{"formula": "reaction Cu(acac)2(g) + 3 O3(g) → Cu(s) + 2 CH3C(O)CHO(g) + 2 CH2CO(g) + 3 O2(g) + H2O(g)", "case": "acac: acetylacetonate", "xc": "ωB97M(2) with measured sublimation enthalpies", "remark": "the same calculation in ωB97M-V missed its lab check", "reaction enthalpy at 298 K [eV]": -7.53}
{"formula": "GaInO4Zn", "sg": "No. 160", "case": "Pt-on-In substitution, ordered approximant, net defect charge +1 e, 1×10²⁶ defects/m³, e-ph scattering omitted", "xc": "PBEsol (partly with r2SCAN force constants) + T-matrix and Boltzmann transport", "remark": "the same calculation in r2SCAN missed its lab check on dopants that give free carriers; the defect's scattering is probably a little low; the real, disordered material conducts heat much less well", "average phonon-defect scattering rate at 0.5 THz [ns⁻¹]": 0.020, "average phonon-defect scattering rate at 1 THz [ns⁻¹]": 0.29, "average phonon-defect scattering rate at 1.5 THz [ns⁻¹]": 1.4}
{"formula": "m-HfO2", "case": "pair made of a C-on-O substitution and a Sc-on-Hf substitution, charge 0, spin 1/2, on the O site with 3 Hf at a mean 2.08 Å, about C1 symmetry, nucleus: O with 4 Hf at 2.11 to 2.27 Å, 2.55 Å from the atom with the most spin", "xc": "r2SCAN on HSE06 geometries", "remark": "the sign means little, as η is near 1", "¹⁷O quadrupole coupling constant [MHz]": -1.09}
{"formula": "quartz (O2Si)", "sg": "No. 154", "case": "pair made of a Mg-on-Si substitution and an O monovacancy, M_tot = 0 μ_B at q = 0, M_tot = 1 μ_B at q = -1, metastable state at q = 0", "xc": "HISS + one-dimensional multiphonon theory with HSE06 coupling", "remark": "it has rearranged away from the named sites; one vibration describes it poorly; other routes probably dominate; such values missed their lab check badly, and real capture can be far faster", "hole-capture cross section of the -1 charge state at 300 K, direct multiphonon process [cm²]": 1.1e-21}
{"formula": "Pt(MeCp)Me3 adsorbed on fluorinated rutile TiO2(110), with 5.2 terminal F and 5.2 bridging F per nm²", "case": "intact molecule, surface coverage 0.87 nm^-2", "xc": "r2SCAN+rVV10", "remark": "the gap nearly closes, so it's sensitive to the cell and method; the surface is metastable, as it has a lower form", "E_def(surface) [eV]": 0.17, "E_def(adsorbate) [eV]": 0.08, "E_int between the deformed adsorbate and surface [eV]": -1.18, "Ec^nl contribution to E_ads [eV]": -0.42}
{"formula": "amorphous gallium zinc oxide with an atomic Ga:Zn ratio of 2:1", "case": "Ga atom (bonded to 4 O; 2.42 Å from the defect) at an O vacancy holding two H (charge +2; as one H on metal and a hydroxyl; the missing O was bonded to 2 Ga and 2 Zn; nearest metals Ga at 1.9 Å, Zn at 1.9 Å, Ga at 2.4 Å, Zn at 2.5 Å and Zn at 3.3 Å)", "xc": "r²SCAN", "remark": "not checked against measurements; a learned potential made the glass; without the cell's charged background, about 0.2 eV higher per unit of positive charge; with the core hole its sign may differ", "initial-state ΔBE(Ga 1s) vs. the Ga mean in the defect-free film [eV]": 0.49, "change in the atom's initial-state Ga 1s binding energy on introducing the defect [eV]": 0.36}
{"formula": "intermediate in the gas-phase ligand metathesis IrH3F3 + SiH4 → IrH4F2 + SiH3F", "case": "multiplicity 4, sole reacting bonds old Ir-F and new Si-F", "xc": "ωB97M-V//ωB97X-D3(BJ)", "remark": "not checked against measurements; a species has a lower, rearranged form; strong spin-orbit coupling is left out; a species is a high-lying quartet, not what would really form", "ΔH_298 with respect to the isolated reactants [kJ/mol]": -77.0}
{"formula": "bare W(110) surface", "case": "band of the skeletal bend at CH bonded to two C and two W (mixed with the W-C stretch of CH bonded to two C and W; one mode per cell) at the reacting site after the step RuCp2 → Ru(C5H5)* + C5H5*, cell area 1.1 nm²", "xc": "GGA-PBEsol", "remark": "not checked against measurements; the product may have lower forms", "IR intensity per cell with the field normal to the surface [km/mol]": 0.1}
{"formula": "interstitial molecular O2 in amorphous In-Ga-Zn-O with In:Ga:Zn of 4:2:3", "xc": "HSE", "remark": "a learned potential made the glass; not checked against measurements, and a related check on crystals missed", "site-to-site standard deviation of the 0/-2 thermodynamic transition level (sites beside voids) [eV]": 0.24, "site-to-site standard deviation of the 0/-1 thermodynamic transition level (sites beside voids) [eV]": 0.19}
{"formula": "aqueous conversion of [Cd(C2H3O2)(OH)(H2O)3] (distorted trigonal bipyramidal, singlet, ligand bound by 1 carboxyl O) to [Cd(C2H3O2)(OH)(H2O)2] (trigonal bipyramidal, singlet, ligand bound by 2 carboxyl O)", "case": "balanced by liquid water; ligand, in any protonation state: acetate", "xc": "r2SCAN-D4/SMD//B3LYP-D4 with no outer waters", "remark": "not checked against measurements", "standard free energy change ΔG° at 25 °C [kJ/mol]": -3.7}
{"formula": "amorphous In-Ga-Zn oxide (In:Ga:Zn = 1:4:1)", "case": "O atom (bonded to 2 In and 1 Ga; 3.71 Å from the defect) at interstitial H (charge +1; as a hydroxyl; nearest metals Ga at 2.3 Å, Ga at 2.6 Å, In at 2.7 Å, Zn at 3.0 Å and Ga at 3.2 Å)", "xc": "HSE06 on r2SCAN geometries", "remark": "such values missed their lab check; a learned potential made the glass", "C_Q (e²qQ/h) of ¹⁷O [MHz]": 5.01}
{"formula": "initial complex of HfCl4 with In(CH3)3 on the gas-phase ligand-exchange pathway to Hf(CH3)Cl3 + In(CH3)2Cl", "case": "2S+1 = 1", "xc": "r2SCAN-D4//ωB97X-D3(BJ)", "remark": "not checked against measurements", "ΔH_298 with respect to the isolated reactants [kJ/mol]": -29.6}